First-principles data

| Compound | Space group | Case | measured | Method | Remark | Net magnetic moment [μB/atom] |
|---|---|---|---|---|---|---|
| PrOCl | P4/nmm | -1.5% biaxial strain in the (001) plane | - | PBE | - | 0.67 |
| ilmenite-type MnNiO3 | R-3 | - | saturation moment per atom = 0.088 μB (298 K, room temperature, not ground state) | HSE06 | - | 0.20 |
| Ni3CdGe4O8 | Pm | - | - | r²SCAN+rVV10 | not the ground state | 0.38 |
| CuAlCr4S8 | F-43m | - | - | LDA | - | 0.85 |
| FeCoB2 | I-4m2 | - | - | r2SCAN | - | 0.45 |
| ilmenite-type MnSnO3 | - | +2.25% shear strain between [11-20] and [0001] | - | r2SCAN | not the ground state | 1.00 |
| Fe5Pt2Ni3 | P4/mmm | -0.5% biaxial strain in the (001) plane | - | PBEsol | - | 1.59 |
| MgCo2O3 | P3m1 | - | - | HSE06 | - | 1.00 |
| Cs2Mn2ZnO4 | C2/c | - | - | r2SCAN | - | 0.00 |
| MnRu6Al | P4/mmm | on the lattice of MnNi6Al | - | PBE | - | 0.10 |
| Li5Fe7O12 | C2 | - | - | PBE+U | - | 0.54 |
| hexagonal MnCoGe | P6_3/mmc | +0.8% biaxial strain in the (0001) plane | unstrained MnCoGe (Ni2In type, P63/mmc): saturation moment per atom = 0.92 μB (approximate) | PBE | - | 1.04 |
| VCr2AlO6 | R3 | +1% biaxial strain in the (0001) plane | - | r²SCAN+rVV10 | not the ground state | 0.80 |
| ZrReS4 | P-6m2 | - | - | LDA (VWN) | - | 0.00 |
| Fe3CoNi2 | P4/mmm | +2% biaxial strain in the (001) plane | - | PBEsol | - | 1.80 |
| L10 CoNi | - | - | Co0.5Ni0.5 (alloy, fcc, Fm-3m): saturation moment per atom = 1.173 μB (298 K) | PBEsol | - | 1.20 |
| Cu2ZnSiO4 | P-3m1 | - | - | PBEsol | - | 0.03 |
| Ti2TaVS8 | Cmm2 | - | - | HSE06 | - | 0.15 |
| CrVTe4 | P2/m | - | - | LDA | - | 0.58 |
| Sr2MnO4 | I4/mmm | at 6 GPa | - | PBE | - | 0.43 |
| TiMnCuP | I4_1/amd | - | - | PBE | - | 0.62 |
| TiCo2 | Fd-3m | on the lattice of ZrCo2 | - | LDA | - | 0.00 |
| ReSSe | - | two-dimensional crystal, on the lattice of WSSe | - | r2SCAN | - | 0.32 |
| NiCu3TlAs10 | R3m | - | - | PBE | - | 0.00 |
| SnFe3Ge2 | P-6m2 | spins alternating (0001) planes | - | LDA | - | 0.00 |
| Hg3Fe4O6F6 | I-42m | - | - | PBE+U | - | 0.00 |
| BaVOF4 | Fdd2 | - | - | PBE+U | - | 0.14 |
| PbRuS4 | Cmmm | - | - | AM05 | - | 0.00 |
| Ba2MnNiO6 | P4/mmm | - | - | PBE | - | 0.41 |
| H2NiO2 | P-3m1 | at 0.5 GPa | - | rev-vdW-DF2 | - | 0.40 |
| Fe2IrNi5 | I4/mmm | - | - | PBE | - | 1.23 |
| Fe4CoNi5 | P4/mmm | - | - | AM05 | - | 1.48 |